First-principles data

Sc3Cu2Zn in P4/mmm, tetragonal by revTPSS => density of states within about 0.4 eV of the Fermi level 0.835 states/eV per atom
TiAl3N4 in I4/mmm, tetragonal, Pb incorporated on the Ti sublattice, 12.5% Pb substitution by DFT-HSE06 (remark: doubtful: the cell isn't fully relaxed) => density of states within about 0.4 eV of the Fermi level 0.204 states/eV per atom
Ca3Au2Ga7 in C2/m, neutral Ca interstitial, 36-atom cell by DFT-HSE06 => density of states within about 0.4 eV of the Fermi level 0.274 states/eV per atom
γ′-Ni3Al in Pm-3m, cubic, Ge incorporated on the Al sublattice, 25% Ge substitution by DFT (LDA) => density of states within about 0.4 eV of the Fermi level 1.022 states/eV per atom, net spin moment of the cell 0.000 μB, largest spin moment on one atom 0.000 μB, spin polarisation near the Fermi level -19.58 %
Zr5TaRu8Al2 in P2/m, monoclinic by DFT-r2SCAN => density of states within about 0.4 eV of the Fermi level 0.248 states/eV per atom
Ba2SrGa in P4/mmm, tetragonal, La incorporated on the Ba sublattice, 1/16 substitution by DFT-PBEsol => density of states within about 0.4 eV of the Fermi level 1.067 states/eV per atom
ZrMoAl6 in P4/mmm, tetragonal, neutral O in an interstitial position, calculated in a cell of 32 atoms by DFT-r2SCAN => density of states within about 0.4 eV of the Fermi level 0.313 states/eV per atom
Ir3Ge7-type Mo3Sb7, W incorporated on the Mo sublattice, 16.7% W substitution by TPSS => density of states within about 0.4 eV of the Fermi level 0.613 states/eV per atom
CoSn2 in I4/mcm, Au substituting for Co, 1 in 8 by DFT-PBEsol => density of states within about 0.4 eV of the Fermi level 0.518 states/eV per atom
paramontroseite VO2, Y incorporated on the vanadium sublattice, 1/8 substitution by DFT-r2SCAN => density of states within about 0.4 eV of the Fermi level 0.277 states/eV per atom, spin polarisation near the Fermi level 97.64 %, net spin moment of the cell 6 μB, largest spin moment on one atom 1.027 μB
ZrTe3 in P21/m by r²SCAN+D3(BJ) => density of states within about 0.4 eV of the Fermi level 0.270 states/eV per atom
GeSiC3 in Imm2 by DFT-r2SCAN => density of states within about 0.4 eV of the Fermi level 0.082 states/eV per atom
Mn2CoGa in F-43m, V substituting for Co, 1 in 8 by DFT-PBEsol (remark: doubtful: the cells may be in different spin or electronic states, so their differences needn't come from the stated change) => density of states within about 0.4 eV of the Fermi level 0.745 states/eV per atom, spin polarisation near the Fermi level 34.75 %, net spin moment of the cell 16.39 μB
AuCu6Sn5 in P-6m2, hexagonal, neutral Au antisite on the Sn site (site 3 of 3), calculated in a cell of 36 atoms by optB88-vdW => density of states within about 0.4 eV of the Fermi level 0.364 states/eV per atom
SrAuSi in P-6m2, Li substituting for Au, 1 in 8 by DFT-HSE06 => density of states within about 0.4 eV of the Fermi level 0.442 states/eV per atom
Heusler FeCo2Ga by DFT-HSE06 => density of states within about 0.4 eV of the Fermi level 0.512 states/eV per atom, spin polarisation near the Fermi level -49.85 %, largest spin moment on one atom 3.166 μB